First-principles data

* Al3 S4 [Fd$\bar{3}$m], neutral vacancy on the Al sublattice (4-fold site), in the aluminum-rich limit, using a cell of 56 atoms: DFT (PBEsol) (remark: doubtful) energy of formation -2.32 eV
* ZrTiSi4 [Amm2], neutral Ti-on-Zr antisite, 30-atom cell, from the pure elements: MACE-MPA-0 (machine-learned potential) energy of formation 0.39 eV
* C49 ZrSi$_{2}$, neutral vacancy on the Zr sublattice, in the silicon-rich limit, using a cell of 30 atoms: DFT-LDA (remark: doubtful: it includes the strain energy of another functional's geometry) energy of formation 2.12 eV
* half-Heusler LuNiSb [F$\bar{4}$3m], neutral O at an interstitial site, 24 atoms per supercell, pure elements as reference: r2SCAN meta-GGA energy of formation -1.48 eV
* rhombohedral V$_{2}$O$_{3}$, neutral vacancy on the vanadium sublattice, in the oxygen-rich limit, using a cell of 40 atoms: r2SCAN meta-GGA (remark: doubtful: it includes the strain energy of another functional's geometry) energy of formation -4.27 eV
* SnZnSe2 [R3m], neutral Sn vacancy, 28-atom cell, from the pure elements: optB86b-vdW (remark: doubtful: it includes the strain energy of another functional's geometry) energy of formation 1.68 eV
* LaY2LuO6 [P3m1], neutral Lu interstitial, 30-atom cell, from the pure elements: DFT (PBEsol) (remark: doubtful) energy of formation 4.01 eV
* thortveitite-type Y$_{2}$Si$_{2}$O$_{7}$, neutral O self-interstitial, 33 atoms per supercell, pure elements as reference: revPBE (remark: doubtful: it includes the strain energy of another functional's geometry) energy of formation 1.66 eV
* C1 N3 Zr6 [R3], neutral vacancy on the N sublattice (site 1 of 3), 30 atoms per supercell, pure elements as reference: r2SCAN meta-GGA energy of formation 3.87 eV
* Li3 O6 Sb1 Zn2 [C2/m], neutral vacancy on the Li sublattice (site 1 of 2), 36 atoms per supercell, pure elements as reference: PET-OMat-S (machine-learned potential) energy of formation 3.66 eV
* trechmannite (AgAsS$_{2}$), neutral S-on-As antisite, 24 atoms per supercell, pure elements as reference: DFT (PBE) (remark: doubtful: it includes the strain energy of another functional's geometry) energy of formation 1.41 eV
* Br1 Hf1 N1 [Pmmn], neutral N-on-Br antisite, 24 atoms per supercell, pure elements as reference: optB88-vdW (remark: doubtful: it includes the strain energy of another functional's geometry) energy of formation 4.96 eV